Simulation summary

Q: What does PBEsol give for NaBaCdBi (P4/nmm, No. 129)?
A: The theoretical band gap Eg is 0.00 eV.

Q: What does LAK give for NbPt₅Cu₂ (I4/mmm, No. 139)?
A: The theoretical band gap Eg is 0.00 eV.

Task: estimate the TM result for LiRhNiGa (F4̄3m, No. 216).
Answer: theoretical band gap Eg 0.00 eV

Measurements on Sb2Te3 (phase not stated) find a band gap of 0.3 eV (approximate value, p-type).
Q: What does rev-vdW-DF2 give for Sb₂Te₃ (diantimony tritelluride) (R3̄m, No. 166) (ε_biax = +1.5% in the (101̄0) plane)?
A: The theoretical band gap Eg is 0.00 eV.

Task: estimate the PBEsol result for Pb₂TiSiO₆ (P4/mmm, No. 123).
Answer: theoretical band gap Eg 0.94 eV

Q: What does HSE06 give for PdCu₄Sn (F4̄3m, No. 216)?
A: The theoretical band gap Eg is 0.00 eV.

Task: estimate the HSE06+D3(BJ) result for C18H15BrF3NO (P1).
Answer: theoretical band gap Eg 4.58 eV

Task: estimate the evGW0@PBEsol result for β-acetonitrile (ethanenitrile) (at p = 4 GPa).
Answer: theoretical band gap Eg 9.67 eV

Task: estimate the PBEsol result for Cr₅Ge₃C (P6₃/mcm, No. 193) (-3.6% axial strain in the [0001] direction).
Answer: theoretical band gap Eg 0.00 eV

Q: What does HSE03 give for Sr₂La₂ZnW₂O₁₂ (R3̄, No. 148)?
A: The theoretical band gap Eg is 4.49 eV.

Task: estimate the r²SCAN+SOC result for BaLa₂Ir (R3̄m, No. 166) (ε_biax = +1% in the (0001) plane).
Answer: theoretical band gap Eg 0.00 eV

Task: estimate the WC result for BaPdSiGe₂ (I4mm, No. 107) (ε_biax = +0.75% in the (001) plane).
Answer: theoretical band gap Eg 0.00 eV